{"compound": "orthorhombic NbWTi2O8", "space_group": "Pmmm, no. 47", "method": "LAK", "density of states within about 0.4 eV of the Fermi energy [states/eV per atom]": 0.529}
{"compound": "tetragonal LaPd6Te2", "space_group": "I4mm, no. 107", "system": "(100) facet, 4.1 Å film", "method": "HSE06", "computed E_gap [eV]": 0.0}